Computed values

InGaZnO4 (amorphous, low density, 5.24 g/cm³), In atom (bonded to 5 O; 3.94 Å from the defect) at interstitial H (charge +1; as a hydroxyl; nearest metals Ga at 2.4 Å, Zn at 2.4 Å, In at 3.1 Å, Ga at 3.3 Å and Ga at 3.3 Å) | LAK on r2SCAN geometries (remark: such values missed their lab check, which had only other elements; a learned potential made the glass) | ¹¹⁵In quadrupolar coupling constant C_Q: 355 MHz
H-terminated Si(111) with one H per top-layer Si atom, etch step (*Si)SiH2F → *SiF + SiH2(g) (SiH2 leaving), 1.15 nm^2 surface supercell | r2SCAN+rVV10 (remark: this method missed its lab check on desorption; a structure isn't fully relaxed) | ΔE to the separated products: 3.08 eV
gas-phase dissociation EtNH2⁺ → CH3CHNH2 + H⁺, parent molecule: ethylamine | ωB97M-V//ωB97X-D3(BJ) (remark: not checked against measurements) | fragmentation energy at 0 K: 8.57 eV
reaction HF* + O* → OH* + F* on Cu(111) | RPBE//rev-vdW-DF2 (remark: a lower minimum lies just before the saddle) | reaction barrier referenced to the separately adsorbed reactants: 0.01 eV
surface reaction Me-amd(ads) + H2O2(ads) → HMe-amd(ads) + OOH(ads) on Ni(111), HMe-amd: N,N'-dimethylacetamidine, Me-amd: N,N'-dimethylacetamidinate | r2SCAN+rVV10//rev-vdW-DF2 (remark: the same calculation in rev-vdW-DF2 missed its lab check; a reactant or product has no intact minimum) | reaction barrier referenced to the separately adsorbed reactants: 0.15 eV
monoclinic HfO2 (P21/c), P on O's site, threefold O site, charge +5, P relaxed off the site, like an interstitial beside a vacancy, no free-carrier scattering, 1e20 defects/cm³, averaged over directions | r2SCAN + T-matrix and Boltzmann transport (remark: this method missed its lab check on dopants that give free carriers; the defect's scattering is probably a little low; the host's anharmonic force constants fit less well than usual) | phononic thermal conductivity kph at 200 K: 11.9 W m⁻¹ K⁻¹ | phononic thermal conductivity kph at 400 K: 7.06 W m⁻¹ K⁻¹ | phononic thermal conductivity kph at 600 K: 5.20 W m⁻¹ K⁻¹
HfF4(100) + 1 HfF4 unit, reaction Hf* + 4 F* + 4 Hacac(g) → Hf(acac)4(g) + 4 HF(g) at the added Hf atom (originally bonded to 6 F), 1.52 nm^2 surface supercell | HSE06-D3(BJ)//r2SCAN+rVV10 (remark: r2SCAN+rVV10 missed its lab check on which materials etch) | ΔE_rxn per atom removed (overall reaction): 1.75 eV
near-interface O vacancy with added NH, for a-Al2O3 on a-InGaZnO4, d_int = 2.0 Å (in a-Al2O3, from interface #1) | TASK (remark: one site in one model; the glass itself may hold the carrier; includes a wider rearrangement of the stack; the same calculation in HSE06 missed its lab check) | +3/+2 CTL referenced to the VBM of amorphous InGaZnO4: 0.28 eV | +2/0 CTL referenced to the VBM of amorphous InGaZnO4: 0.72 eV
non-crystalline In–Ga–Zn oxide with [In]:[Ga]:[Zn] = 2:2:1, O atom (bonded to 1 In, 2 Ga and 1 Zn at 1.89 to 2.21 Å), defect-free quenched configuration #5 | LAK on r2SCAN geometries (remark: such values missed their lab check; a learned potential made the glass; the sign means little, as η is near 1) | NQCC C_Q for ¹⁷O: 1.29 MHz
the aqueous cleavage of the Si-O bond of Si(CH3)2(CH2OC(O)(C(CH3)(=CH2)))-OCH2CH3 by OH⁻, 3 further explicit waters, etchant at 1 mol/L, associative path | ωB97M-V/SMD//B3LYP-D4 (remark: this method missed its lab check) | gas-phase electronic contribution to the activation free energy at 25 °C: -64.3 kJ mol⁻¹ | contribution of implicit solvation to the free energy of activation at 25 °C: 49.0 kJ mol⁻¹ | zero-point energy contribution to the Gibbs free energy of activation at 25 °C: 11.8 kJ mol⁻¹ | thermal enthalpy correction to ΔG‡ (excluding ZPE) at 25 °C: -2.7 kJ mol⁻¹ | entropic contribution (−TΔS‡) to the Gibbs free energy of activation at 25 °C: 61.7 kJ mol⁻¹
Mg in place of Al paired with a vacancy of N at the 180° domain wall on (10-10) in wurtzite AlN, the zigzag inversion boundary IDB*, charge +2, defect at (0.333, 0.667, 0) and (0.333, 0.667, -0.5) of the non-polar parent's cell, one defect per 93 Å² of wall, wall moving held flat | PBEsol on r2SCAN+rVV10 geometries (remark: not checked against measurements; uncorrected for its images' field, which can attract the wall) | Ea for the wall step through the defect, easier direction: 1.890 eV | activation energy of the single wall step that crosses the defect, taken in the harder direction: 3.003 eV | overall DW propagation barrier across the defect site (easier direction): 3.527 eV | highest overall energy barrier for domain-wall motion past the defect in the harder direction: 3.555 eV
the gas-phase dissociation CHBr3⁻ → CHBr2⁻ + Br | ωB97M-V//ωB97X-D3(BJ) (remark: not checked against measurements) | fragmentation energy at 0 K: 1.85 eV
oxygen-vacancy–nitrogen complex near the interface of an amorphous Al2O3 film on amorphous InGaZn4O7, d_int = 0.1 Å (in a-Al2O3, from interface #1) | HISS (remark: one site in one model; includes a wider rearrangement of the stack; the same calculation in HSE06 missed its lab check) | +3/+2 CTL referenced to the VBM of amorphous InGaZn4O7: 1.05 eV | +2/+1 CTL referenced to the VBM of amorphous InGaZn4O7: 2.17 eV | +2/-1 CTL referenced to the VBM of amorphous InGaZn4O7: 2.10 eV
freestanding (11-20)-oriented film of wurtzite AlN (P63mc, 10 cation layers thick), pristine surface | one-shot HSE06 on r2SCAN+rVV10 orbitals and geometries (remark: not checked against measurements; the k-mesh can miss a band edge) | electron affinity measured from the bulk EC to the mean of the two surface vacuum levels: 1.19 eV
TiO2 in the rutile structure with Ti partially replaced by Al and Ta (1 and 1, respectively, in 8 formula units), lowest-energy configuration found, (101) film coherently strained to MoO2, space group P1, ideal rutile axes | PBEsol on r2SCAN+rVV10 geometries (remark: not checked against measurements; for one orientation of the dopants) | a-axis Born effective charge averaged over the Ti atoms: 5.08 e | mean Born charge of titanium in the b direction: 5.36 e | average c-axis Born charge of titanium: 6.82 e | a-axis Born effective charge averaged over the Al atoms: 3.42 e | mean Born charge of aluminum in the b direction: 3.71 e | average c-axis Born charge of aluminum: 4.29 e
an O vacancy near the interface of amorphous HfO2 on amorphous InGaZn4O7, 5.4 Å into the amorphous HfO2 from interface 1, total charge +1, reaction: H in the O vacancy → the vacancy + H on a nearby anion | HSE (remark: one path at one site in one model; not checked against measurements) | activation energy of the forward reaction: 2.15 eV | Ea,rev: 0.43 eV | ΔE = E_final − E_initial: 1.72 eV
Cl in bcc Mo (at the Σ13 (431)[-111] STGB), at interstitial sites, 0.99 atoms nm⁻² of solute | r²SCAN | shortest Cl–Mo interatomic distance: 2.31 Å | net Bader charge of the Cl solute atom: -0.98 e | normal expansion relative to the clean grain boundary: 0.13 Å
amorphous In-Ga-O with In:Ga = 3:1, Ga atom (neighbours O at 1.88, 1.90, 1.93, 1.95 and 2.12 Å; nearest metal In at 3.05 Å), defect-free quenched configuration #1 | HSE06 ΔSCF on r2SCAN geometries (remark: not checked against measurements; a learned potential made the glass) | gallium 2p core-level binding energy minus its mean value in the film without defects: -0.33 eV
bond cleavage in isolated AlH2(OSiH3)⁻ giving AlH2⁻ + SiH3O | ωB97M-V//ωB97X-D3(BJ) (remark: not checked against measurements) | fragmentation energy at 0 K: 4.97 eV
amorphous Ga-Zn oxide (Ga:Zn = 1:5), Zn atom (neighbours O at 1.91, 1.95 and 1.95 Å; nearest metal Zn at 2.77 Å; 3.96 Å from the defect) at an O vacancy holding one H (charge 0; as H on metal; the missing O was bonded to 4 Zn; nearest metals Zn at 1.8 Å, Zn at 1.8 Å, Zn at 2.2 Å, Zn at 2.7 Å and Zn at 3.3 Å) | LAK on r2SCAN geometries (remark: a learned potential made the glass; it may ionize in a larger cell; this form is never the stable one in HSE06) | local s spin magnetization inside the PAW sphere: 0.041 electrons | p spin population ρp inside the atom's PAW sphere: 0.050 electrons | on-site d spin population (PAW sphere): 0.011 electrons
Cu2SrSi2 (I4/mmm), grain-boundary-free, perfectly rough surfaces (p = 0), orientationally averaged | PBEsol + a Boltzmann size-effect model (remark: not checked against measurements; its bulk resistivity comes from a calculation that missed its lab check) | ρ_film (5 nm, 295 K): 21.2 μΩ·cm | ρ_film (10 nm, 295 K): 15.7 μΩ·cm | ρ_film (20 nm, 295 K): 12.7 μΩ·cm | ρ_film (50 nm, 295 K): 10.8 μΩ·cm
K–Sc pair (neutral atoms, isolated), lowest electronic state found, relative to the separated-atom limit | scalar-relativistic CCSD(T) (remark: not checked against measurements) | interaction energy at a separation of 2 Å: 3.334 eV | interaction energy at a separation of 2.2 Å: 1.976 eV | interaction energy at a separation of 2.4 Å: 1.255 eV | interaction energy at a separation of 2.6 Å: 0.830 eV | interaction energy at a separation of 2.8 Å: 0.573 eV
(0001) LaF3, ligand transfer F* + SiCl2(CH3)2 → Cl* + SiFCl(CH3)2, which hands Cl to a top La atom (originally bonded to 9 F), 1.33 nm^2 surface supercell | transition-state theory on HSE06-D3(BJ)//r2SCAN+rVV10 (remark: r2SCAN+rVV10 missed its lab check on barriers; other bonds change too) | log10(rate/s⁻¹) per free site, from the gas at 1 Torr and 150 °C: 1.3 | log10(rate/s⁻¹) per free site, from the gas at 1 Torr and 250 °C: 1.2 | log10(rate/s⁻¹) per free site, from the gas at 1 Torr and 350 °C: 1.2 | common logarithm of the elementary-step rate constant in s⁻¹ at 150 °C, referenced to the adsorbed state: 4.5 | common logarithm of the elementary-step rate constant in s⁻¹ at 250 °C, referenced to the adsorbed state: 6.0 | common logarithm of the elementary-step rate constant in s⁻¹ at 350 °C, referenced to the adsorbed state: 7.0
perovskite SrTiO3 with 4 Ca for Sr in 8 formula units, one quasi-random cell, (110) film at 0% biaxial strain, space group Pm, pseudocubic axes a ≤ b | LDA (remark: not checked against measurements; the perovskite cell's tilts and polarity may come from its cation order; for one orientation of the dopants; the cell is polar, so this may be a frozen ferroelectric's response; omits the quantum motion that keeps real SrTiO3 non-polar; includes local shifts around the defects) | ionic polarization P_ion (nominal charges): 25.4 μC cm⁻²